Computed values

crystal	symmetry	case	functional	remark	²⁷Al isotropic hyperfine coupling constant [MHz]	²⁷Al anisotropic hyperfine constant b (A∥ = a + 2b) [MHz]
alpha-Al₂O₃	-	Pd-for-Al substitution (Pd_{Al}), charge -1, spin 1, about C3 symmetry, nucleus: Al with 6 O at 1.79 to 2.01 Å, 3.22 Å from the atom with the most spin, mean of 3 alike	PBEsol on HSE06 geometries	the isotropic part lacks core polarization	-1.39	0.42
wurtzite AlN	P6₃mc, hexagonal	Ge–S complex (Ge_{Al}–S_{N}), charge +1, spin 1/2, about Cs symmetry, nucleus: Al with 4 N at 1.89 to 1.90 Å, 3.33 Å from the atom with the most spin	DD-PBE0 on HSE06 geometries	this charge is never the stable one; the isotropic part lacks core polarization	33.6	2.49